Zn$_3$RhZr$_4$ (P4/mmm); DFT (r2SCAN); zirconium 4d occupation number per atom: 3.4; E$_F$-referenced center of mass of the occupied Zr 4d partial DOS: -2.07 eV; rhodium 4d occupation number per atom: 8.3; E$_F$-referenced center of mass of the occupied Rh 4d partial DOS: -3.18 eV; zinc 3d occupation number per atom: 9.9; E$_F$-referenced center of mass of the occupied Zn 3d partial DOS: -7.40 eV
AgPd$_5$Mg$_2$ (Pbam); DFT (r2SCAN); palladium 4d occupation number per atom: 9.5; E$_F$-referenced center of mass of the occupied Pd 4d partial DOS: -2.41 eV; silver 4d occupation number per atom: 9.8; E$_F$-referenced center of mass of the occupied Ag 4d partial DOS: -4.63 eV
Pd6Cu5Bi (Cmmm); DFT (r2SCAN); bismuth 6p occupation number per atom: 3.2; E$_F$-referenced center of mass of the occupied Bi 6p partial DOS: -4.58 eV
Ni$_4$Cu$_3$CaO$_{12}$ (Im$\bar{3}$); r²SCAN+U; copper 3d occupation number per atom: 9.1; E$_F$-referenced center of mass of the occupied Cu 3d partial DOS: -4.12 eV; nickel 3d occupation number per atom: 8.0; E$_F$-referenced center of mass of the occupied Ni 3d partial DOS: -3.78 eV; oxygen 2p occupation number per atom: 5.0; E$_F$-referenced center of mass of the occupied O 2p partial DOS: -3.30 eV